Calculated properties

compound & system & method & remark & adsorption energy before reaction (negative if bound) [eV] & reaction energy (from the separated reactants to the separated products) [eV] & reaction energy (from the separated reactants to the adsorbed products, before desorption) [eV] & desorption energy of the gaseous product [eV] \\
\hline
(101) surface of α-cristobalite SiO$_{2}$ with 4.9 Q³ silanols per nm² & reaction Si-O-H* + InMe3 → Si-O-InMe2* + CH4 (next cycle's ligand exchange; following O-H* + SiCl4 → O-SiCl3* + HCl and then O-SiCl3* + H2O → O-SiCl2(OH)* + HCl and then O-SiCl2(OH)* + H2O → O-SiCl(OH)2* + HCl and then O-SiCl(OH)2* + H2O → O-Si(OH)3* + HCl; the grafted Si is bonded to one O of the surface), 1.63 nm² supercell & HSE06-D3(BJ)//r2SCAN+rVV10 with a ωB97M-V cluster correction & not checked against measurements & -0.94 & -1.55 & -1.71 & 0.16 \\